DFT results

triclinic C15H8Br2O3 (space group P-1)
functional: r2SCAN+rVV10 shifted to the HSE06 gap
Abbe value: 7.9